Simulation summary

| Formula | System | Theory | Remark | Result |
|---|---|---|---|---|
| Ag substituting for Co at the coincidence interface of Si-terminated CoSi$_2$(111) with Ta-terminated WC-type TaN(0001) | 1 solute per 0.86 nm², 7:12 surface unit cell match, twist angle 10.9°, TaN strain -2.2% and -2.2% | DFT (r2SCAN) | not checked against measurements; an idealized interface, with no sites tried inside the TaN; the conductor would break within itself first | free-surface segregation energy from a substitutional site in bulk CoSi2 (negative if bound) (solute on the TaN fracture surface) -1.64 eV |
| Al-for-Si substitution at the Ru(0001)/Si-terminated CoSi$_2$(111) CSL interface | solute coverage 1 atom per 0.86 nm², 7:13 coincidence cell, 5.2° rotation, Ru strained 2% and 2% | DFT (r2SCAN) | not checked against measurements; an idealized interface, with no sites tried inside the Ru; the conductor would break within itself first | free-surface segregation energy from a substitutional site in bulk CoSi2 (negative if bound) (solute on the Ru fracture surface) 1.14 eV |